Computed values

Ti(0001) (P6₃/mmc) on DyCl₃(010) (Cmcm), lattice match 2 was studied in r2SCAN+rVV10, where its shortest nearest-neighbor distance across the interface equals 2.48 Å and its interface dipole equals 1.02 eV.